Simulation summary

Task: estimate the LDA result for Ca1 S3 Sn2 [P-3m1].
Answer: median ħω of optical transitions 3.232 eV